When the (11-20) surface of Hf3Co2NiSi3 (P3m1) (5.9 Å film) is calculated with r2SCAN+rVV10, the surface energy is 2.20 J/m2.
When a (110)-oriented Co5InAl4 surface (P4/mmm) (6.0 Å thick) is calculated with HSE06 (remark: doubtful: it includes the strain energy of another functional's geometry), the surface energy is 2.24 J/m2.
When the (10-10) surface of La3Pt2CuIn3 (P-62m) (20.0 Å film) is calculated with HISS (remark: doubtful: it includes the strain energy of another functional's geometry), the surface energy is 1.22 J/m2.
When the (100) surface of BaMg5Ga2 (Immm) (11.2 Å film) is calculated with mBEEF (remark: doubtful: it includes the strain energy of another functional's geometry), the surface energy is 0.80 J/m2.
We ran PBEsol on a (001)-oriented WCr surface (Imma) (4.3 Å thick) and found that its surface energy is 3.27 J/m2.
We ran HSE03 on a (11-20)-oriented HfZr2NbN4 surface (R3m) (7.9 Å thick) (remark: doubtful: it includes the strain energy of another functional's geometry) and found that its surface energy is 2.68 J/m2.
When a (100)-oriented RuCo4Ni2 surface (I4mm) (3.8 Å thick) is calculated with PBEsol+SOC, the surface energy is 2.83 J/m2.
When a (010)-oriented MnFe2Co3 surface (Cmmm) (6.0 Å thick) is calculated with HSE06 (remark: doubtful: it includes the strain energy of another functional's geometry), the surface energy is 2.18 J/m2.
We ran sX-LDA on the (11-20) surface of lead selenide (PbSe) (P6_3/mmc) (6.3 Å thick) (remark: doubtful: it includes the strain energy of another functional's geometry) and found that its surface energy is 0.59 J/m2.
When the (111) surface of AuGa2 (Fm-3m) (7.0 Å film) is calculated with LDA (remark: doubtful: it includes the strain energy of another functional's geometry), the surface energy is 0.85 J/m2.
When a (100)-oriented Mg2IrSi2 surface (P4/mbm) (6.2 Å thick) is calculated with MS1 (remark: doubtful: it includes the strain energy of another functional's geometry), the surface energy is 1.51 J/m2.
When a (110)-oriented Mg2La3In surface (P4/mmm) (13.8 Å thick) is calculated with PBEsol, the surface energy is 0.84 J/m2.
When a (010)-oriented Sc6SeS5 surface (C2/m) (5.5 Å thick) is calculated with r2SCAN, the surface energy is 1.17 J/m2.
When a (001)-oriented TaRh2 surface (Cmcm) (3.9 Å thick) is calculated with LDA (remark: doubtful: it includes the strain energy of another functional's geometry), the surface energy is 3.13 J/m2.
We ran PET-MAD-S 1.6 (machine-learned potential) on a (11-20)-oriented CaCu3 surface (R-3m) (6.2 Å thick) and found that its surface energy is 1.25 J/m2.
We ran r2SCAN on a (010)-oriented MgCd2SSe2 surface (Cmc2_1) (3.6 Å thick) and found that its surface energy is 0.35 J/m2.